{"formula": "monoclinic Al3CoNi2", "sg": "No. 12", "xc": "EAM (force field)", "atomic volume [Å^3/atom]": 11.5}